Computed values

Q: What does DFT (PBE) give for Sn₂GeSiO₈ (P2/m) (remark: doubtful: it includes the strain energy of another functional's geometry)?
A: The enthalpy of mixing ΔH_mix from the P2/m end members Ge₃SiO₈ and Sn₃SiO₈ is 23.77 meV atom⁻¹.

Q: What does DFT (PBE) give for AgPdAl₂ (Fm-3m)?
A: The a-axis lattice constant is 6.269 Å.

Q: What does DFT (PBE) give for TaWO₄(010) (Cmmm) (3.6 Å thick)?
A: The electron work function is 5.1 eV.

Q: What does DFT (r2SCAN) give for a neutral V_F center (site 1 of 3) in MgZn₃F₈ (Immm) (36 atoms/cell)?
A: The average outward breathing displacement of the defect's nearest neighbours is -0.073 Å and the maximum host-atom displacement Δr_max is 0.187 Å.

Task: estimate the PBE+D3(BJ) result for a two-dimensional (2D) nanosheet of 2H-cadmium(II) iodide (P-3m1) (N = 3 layers).
Answer: CBM depth below vacuum 3.9 eV

Task: estimate the DFT-LDA result for a Ge_Al center (site 6 of 6) in TaNb₂MoAl₁₂ (Pmmm) (dopant: Ge, 8.33%).
Answer: density of states within about 0.4 eV of the Fermi energy 0.409 states/eV per atom

Q: What does vdW-DF-cx give for a neutral Hᵢ center in gallium(III) nitride (GaN) (36-atom supercell, N-rich conditions) (remark: doubtful: it includes the strain energy of another functional's geometry)?
A: The E_f is 3.1 eV.

Q: What does CHGNet 0.3.0+D3(BJ) (machine-learned potential) give for HfWO₅ (Cc)?
A: The θ_D^el is 348.4 K.